{"compound": "lanthanum monoarsenide (LaAs)", "space_group": "P6₃/mmc", "system": "at 1 GPa", "method": "PBEsol", "enthalpy referenced to the rock salt (B1) polymorph [meV per atom]": 119.3}
{"compound": "VN", "space_group": "P63mc", "system": "at 9 GPa", "method": "MACE-MPA-0 (machine-learned potential)", "enthalpy referenced to the rock salt (B1) polymorph [meV per atom]": 237.5}